{"formula": "Nb4MoC5", "sg": "I4/m", "xc": "PBE", "energy of formation [eV/atom]": -0.40}